DFT results

Q: What does WC give for LiBTe2 (P3m1)?
A: The theoretical bandgap is 0.00 eV.